DFT results

Formula; Symmetry; Functional; E_form [eV per atom]
AgAl; P2/m; PET-MAD-S 1.6 (machine-learned potential); -0.02
PtPd2NiSi4; Pm; PBEsol; -0.64